First-principles data

r2SCAN+rVV10 predicts that the reaction N2H4(g) → N2H3* + H* (dissociative adsorption; N2H3 goes to the In atom and H to the N atom) at two top atoms that face each other across a trough (bare In and bare N) on adsorbate-free InN(10-10) (periodic surface cell, 1.61 nm²) has a new N-In bond length in the product of 2.18 Å and a new H-N bond length in the product of 1.02 Å.